Simulation summary

Task: estimate the PBE+D3(BJ) result for V2TaMoS8 in P-6m2 (+0.75% biaxial strain in the (0001) plane).
Answer: magnetic moment per atom 0.16 μB/atom

Task: estimate the r²SCAN result for orthorhombic Li₂FeGe₂O₆ in Fdd2, #43.
Answer: magnetic moment per atom 0.36 μB/atom

Q: What does r²SCAN give for orthorhombic WFe in Cmmm, #65?
A: The magnetic moment per atom is 0.00 μB/atom.

Q: What does SCAN give for orthorhombic RuCo₂Cu in Imm2, #44 (-4.5% [010] uniaxial strain)?
A: The magnetic moment per atom is 1.03 μB/atom.

Task: estimate the PBE result for Ni in Fm-3m.
Answer: magnetic moment per atom 0.66 μB/atom
Experiment gives Ni (Fm-3m) a saturation moment per atom of 0.61 μB (fcc).

Q: What does PBE give for TiFe2Co in Amm2?
A: The magnetic moment per atom is 1.18 μB/atom.

Task: estimate the PBEsol result for monoclinic Mo₂TiCrN₄ in P2/m, #10.
Answer: magnetic moment per atom 0.00 μB/atom

Task: estimate the PBE+U result for colquiriite-type LiCaCrF₆.
Answer: magnetic moment per atom 0.33 μB/atom

Q: What does r²SCAN give for orthorhombic La₂NiO₄ in Fmmm, #69 (under +4.5% shear between [001] and [110])?
A: The magnetic moment per atom is 0.00 μB/atom.

Task: estimate the optB88-vdW result for trigonal NiPO₄ in P3₁21, #152.
Answer: magnetic moment per atom 0.50 μB/atom

Q: What does PBE give for orthorhombic Sr₂RhO₂S₂ in Imm2, #44 (biaxially strained by +2% in the (001) plane)?
A: The magnetic moment per atom is 0.11 μB/atom.

Task: estimate the PBEsol result for orthorhombic Fe₇Pd in Cmmm, #65 (uniaxial strain ∥ [100]: +2%, transverse dimensions constant).
Answer: magnetic moment per atom 2.23 μB/atom

Task: estimate the r²SCAN result for trigonal Mn₂BiBr in P3m1, #156 (lattice fixed to that of Mn₂BiCl).
Answer: magnetic moment per atom 0.00 μB/atom

Q: What does TPSS give for rhombohedral PdNi in R3̄m, #166?
A: The magnetic moment per atom is 0.54 μB/atom.

Q: What does r²SCAN give for cubic Mg₂Ni₂OF₆ in Fd3̄m, #227?
A: The magnetic moment per atom is 0.00 μB/atom.

Task: estimate the PBE result for rhombohedral Mn₅Ag₃Al₅ in R3m, #160.
Answer: magnetic moment per atom 0.53 μB/atom